First-principles data

With r²SCAN, we obtain for Ag3Bi2SbSe6 (P-3m1) (+2.4% shear strain between [1-100] and [0001]) a strain energy per atom of 0.928 meV per atom and a shear stress σ$_s$ of 0.510 GPa.
With PBE, we obtain for ZnGaInO$_4$ (R3m) ((0001)-plane biaxial strain: +0.75%) a strain energy per atom of 1.025 meV per atom and an average of the two in-plane principal stresses (tension taken as positive) of 1.790 GPa.
With PET-OMAD-S (machine-learned potential), we obtain for ordered Mo$_{0.5}$W$_{0.5}$N (P3m1) ((10$\bar{1}$0)-plane biaxial strain: -0.5%) a strain energy per atom of 0.827 meV per atom and an average of the two in-plane principal stresses (tension taken as positive) of -2.818 GPa.
Calculations on NbTiSr$_2$O$_6$ (P4/mmm) ((110) biaxial strain, ε$_∥$ = +1.6%, ε$_⊥$ = 0) with PET-OMat-S (machine-learned potential) yield a strain energy per atom of 7.961 meV per atom and an average of the two in-plane principal stresses (tension taken as positive) of 5.905 GPa.
Calculations on an isolated sheet of GeBi$_2$Te$_4$ (+1% in-plane biaxial strain) with PBE yield a strain energy per atom of 1.207 meV per atom and an average in-plane stress (tensile positive) of 0.910 N/m.
Calculations on brownmillerite In$_2$Sr$_2$O$_5$ (Ima2) (+1.6% [100] uniaxial strain) with PBE yield a strain energy per atom of 1.238 meV per atom and a uniaxial stress (tension positive) of 1.524 GPa.
With PET-MAD-S 1.6 (machine-learned potential), we obtain for Sn3GeO8 (Cmmm) (-2% uniaxial strain along [001]) a strain energy per atom of 5.282 meV per atom and a uniaxial stress (tension positive) of -7.433 GPa.
Calculations on SnGe (I212121) (-0.8% biaxial strain in the (001) plane) with GFN1-xTB (tight binding) yield a strain energy per atom of 0.805 meV per atom and an average of the two in-plane principal stresses (tension taken as positive) of -0.630 GPa.
With MACE-MPA-0 (machine-learned potential), we obtain for NbCu$_4$Li$_3$O$_8$ (C2/m) (-1.2% [001] uniaxial strain) a strain energy per atom of 0.701 meV per atom and a uniaxial stress (tension positive) of -1.879 GPa.
Calculations on an isolated sheet of ordered WS$_{1.5}$Se$_{0.5}$ (+1.5% in-plane biaxial strain) with PET-OMat-S (machine-learned potential) yield a strain energy per atom of 6.486 meV per atom and an average in-plane stress (tensile positive) of 2.258 N/m.
Calculations on ordered GaTe$_{0.5}$Se$_{0.5}$ (Fmmm) ((001) biaxial strain, ε$_∥$ = +1%, ε$_⊥$ = 0) with PET-OMAD-S (machine-learned potential) yield a strain energy per atom of 1.272 meV per atom and an average of the two in-plane principal stresses (tension taken as positive) of 0.821 GPa.
With MACE-MPA-0 (machine-learned potential), we obtain for ordered CdS$_{0.5}$Se$_{0.25}$Te$_{0.25}$ (P3m1) (+3.6% shear deformation between [0001] and [1$\bar{1}$00]) a strain energy per atom of 1.432 meV per atom and a shear stress σ$_s$ of 0.426 GPa.
Calculations on ordered ZnS$_{0.6}$Se$_{0.2}$Te$_{0.2}$ (R3m) ((0001)-plane biaxial strain: -2.4%) with Stillinger-Weber (force field) yield a strain energy per atom of 15.56 meV per atom and an average of the two in-plane principal stresses (tension taken as positive) of -4.595 GPa.
Calculations on an isolated sheet of GeSb$_2$Te$_4$ (+1.5% in-plane biaxial strain) with PET-MAD-S 1.6 (machine-learned potential) yield a strain energy per atom of 2.739 meV per atom and an average in-plane stress (tensile positive) of 1.291 N/m.
With PET-OMat-S (machine-learned potential), we obtain for ordered Hf$_{0.5}$Zr$_{0.5}$TiN (P2$_1$) ((010) biaxial strain, ε$_∥$ = -3.6%, ε$_⊥$ = 0) a strain energy per atom of 51.23 meV per atom and an average of the two in-plane principal stresses (tension taken as positive) of -16.07 GPa.
Calculations on ScY$_3$Si$_6$N$_8$O$_6$ (Cm) (+0.5% [100] uniaxial strain) with PBEsol yield a strain energy per atom of 0.229 meV per atom and a uniaxial stress (tension positive) of 1.433 GPa.
Calculations on Al$_3$AgNi (P3m1) ((0001)-plane biaxial strain: +3.6%) with PET-OMAD-S (machine-learned potential) yield a strain energy per atom of 26.83 meV per atom and an average of the two in-plane principal stresses (tension taken as positive) of 7.338 GPa.
Calculations on an isolated sheet of BiSbSe$_2$Te (+1% in-plane biaxial strain) with MACE-MPA-0 (machine-learned potential) yield a strain energy per atom of 1.400 meV per atom and an average in-plane stress (tensile positive) of 0.714 N/m.
With PET-OMat-S (machine-learned potential), we obtain for an isolated sheet of SnZrHf$_2$Se$_8$ (-1% in-plane biaxial strain) a strain energy per atom of 1.948 meV per atom and an average in-plane stress (tensile positive) of -0.759 N/m.
With Tersoff (force field), we obtain for 4H-Ge (P6$_3$/mmc) (+3.38% shear deformation between [1$\bar{1}$00] and [0001]) a strain energy per atom of 4.304 meV per atom and a shear stress σ$_s$ of 1.792 GPa.
With PET-MAD-S 1.6 (machine-learned potential), we obtain for ordered Hf$_{0.2}$Zr$_{0.8}$N (I4/m) (-0.5% [001] uniaxial strain) a strain energy per atom of 0.462 meV per atom and a uniaxial stress (tension positive) of -2.432 GPa.
With CHGNet 0.3.0 (machine-learned potential), we obtain for stannite-type SnCdCu$_2$Se$_4$ ((001)-plane biaxial strain: +1%) a strain energy per atom of 0.156 meV per atom and an average of the two in-plane principal stresses (tension taken as positive) of 0.112 GPa.
Calculations on HfTi$_3$CN$_3$ (R3m) ((0001)-plane biaxial strain: -1%) with PET-OMat-S (machine-learned potential) yield a strain energy per atom of 3.213 meV per atom and an average of the two in-plane principal stresses (tension taken as positive) of -5.061 GPa.
Calculations on ordered GeS$_{0.25}$Te$_{0.75}$ (Pm) ((010)-plane biaxial strain: +4.5%) with r²SCAN+rVV10 (remark: doubtful) yield a strain energy per atom of 12.12 meV per atom.